Computed values

Within BEEF-vdW, the (100) facet of Ga1 In1 Sr1 Zn2 (space group I4mm, #107) (4.4 Å film) is found to have a work function of 3.6 eV.
Within PBEsol, the (100) facet of Cr8 V1 (space group I4/mmm, #139) (12.7 Å film) (remark: doubtful: a missing or small moment may come from starting with too little spin, or none) is found to have a work function of 4.3 eV.